First-principles data

SiH₃SiH₂/Ru(0001); r2SCAN+rVV10//rev-vdW-DF2 (remark: the same calculation in rev-vdW-DF2 missed its lab check; an adsorbate has partly split; some starts fell apart, so it may be short-lived); formation energy relative to SiH₄(g) and H₂(g): -5.20 eV